{"compound": "Co3Al2Si2", "space_group": "Cmmm", "method": "r²SCAN", "K0 [GPa]": 192}